Simulation summary

CdTlAs3O6 (space group R3)
functional: HSE
lowest optical phonon at the zone centre (negative if imaginary): 38.69 cm⁻¹

rhombohedral Sr₄Te₃ (space group R3̄m), -1% axial strain in the [112̄0] direction
functional: GGA-PBEsol
lowest optical phonon at the zone centre (negative if imaginary): 38.23 cm⁻¹